GGA-PBEsol gives a neutral vacancy on the P sublattice in MgCuPI (space group No. 25) (periodic cell with 32 atoms) an electronic density of states near the Fermi level (within about 0.4 eV) of 0.250 states/eV per atom.